Compound, Symmetry, Case, Functional, Computed largest eigenvalue gap in the neighborhood of the Fermi level [eV], Computed energy gap between occupied and unoccupied states [eV]
As4 Cd2 Ge1, "Pnma, #62", -, TASK, 0.803, 0.803
K2 S4 Sr1 Zn2, "C2/m, #12", "neutral Sr antisite on the K site (Sr_K), 27-atom host supercell", GGA-PBEsol, 2.022, 0.000
Bi2 O7 Sr2, "Imma, #74", "Ba atom occupying a Sr lattice site (Ba_Sr) (site 1 of 2), 1 in every 8 substituted", HSE, 1.653, 1.653
Cl2 I1 Na1, "P63/mmc, #194", -, HSE06+SOC, 2.186, 2.186